DFT results

r2SCAN+rVV10 run on α-quartz SiO2(0001) with 9.7 geminal silanols per nm², N atom (in C4H12N, which has no bond to the surface; bonded to 2 H and 2 C; donating 2 H bonds to O) of reacted HNEt2 (turned into C4H12N (with H from the slab, with no bond to the surface)), coverage 0.70 per nm² (remark: other products may be lower) finished: smallest bonded N–H distance = 1.02 Å, largest bonded N–H distance = 1.15 Å, N-C bond distance = 1.48 Å, closest H···O contact among donated hydrogen bonds = 1.36 Å, height relative to the topmost heavy atom of the surface before adsorption = 2.0 Å
LAK on r2SCAN geometries run on a-InGaO (In:Ga = 1:5), O atom (bonded to 3 Ga; 3.37 Å from the defect) at interstitial H (charge +1; as a hydroxyl; nearest metals Ga at 2.3 Å, Ga at 2.5 Å, Ga at 2.5 Å, Ga at 2.7 Å and Ga at 3.2 Å) (remark: such values missed their lab check; a learned potential made the glass) finished: C_Q (e²qQ/h) of ¹⁷O = 5.05 MHz